Calculated properties

16H polytype of cadmium(II) iodide (P63mc), 2D sheet, 1 ML
functional: r2SCAN+D3(BJ)
ionization potential: 6.65 eV

Na2PdH4 (sodium palladium hydride) (I4/mmm), (100) facet, d_slab = 13.1 Å
functional: r2SCAN meta-GGA
ionization potential: 5.89 eV

Lu2CCl2 (R-3m), 2D sheet, 2 monolayers
functional: HSE06+D3
ionization potential: 6.22 eV

BaZnTiSe4 (barium zinc titanium selenide) (P4/nbm), (100) facet, d_slab = 16.3 Å
functional: GGA-PBEsol
ionization potential: 5.85 eV

K2CdO2 (Pbcn), (010) surface, 9.2 Å film
functional: HSE06 hybrid DFT
ionization potential: 4.01 eV

HoH2O2Cl(010) (P21/m), d_slab = 3.6 Å
functional: GGA-PBEsol
ionization potential: 5.69 eV

RhSbS3 (P21/m), 2D sheet, 3 monolayers
functional: HSE06+D3(BJ)
ionization potential: 5.31 eV

Ba2SeH2 (P-3m1), (10-11) surface, 10.4 Å film
functional: r2SCAN meta-GGA
ionization potential: 3.04 eV

lanthanum tantalate(001) (I41/a), d_slab = 11.5 Å
functional: HSEsol
ionization potential: 7.97 eV

ordered Cd0.2Hg0.8S(010) (Cm), d_slab = 6.2 Å
functional: HSE06 hybrid DFT
ionization potential: 6.12 eV

calcium iodide, 2D sheet
functional: HISS
ionization potential: 7.83 eV

SrMnZrN3 (strontium manganese zirconium nitride), (110) thin film, ca. 9 Å thick, in the ordered crystal's own setting, outermost Sr sites occupied by Ca
functional: HSE06 hybrid DFT
remark: doubtful
ionization potential: 3.68 eV

MgAg2SiTe4(100) (I-42m), d_slab = 6.3 Å
functional: GGA-PBEsol
remark: doubtful: the cells may differ in a second way, such as a distortion that only some of them made, so their differences needn't come from the stated change
ionization potential: 5.38 eV

aluminium phosphide(001) (P42/mnm), d_slab = 15.6 Å
functional: HISS
ionization potential: 6.33 eV

HfSe3 (P21/m), sheet, 2 layers
functional: DFT-LDA
ionization potential: 5.42 eV

Ba2CaMoO6 (barium calcium molybdenum oxide) (C2/m), (010) facet, d_slab = 8.8 Å
functional: HLE17
ionization potential: 6.61 eV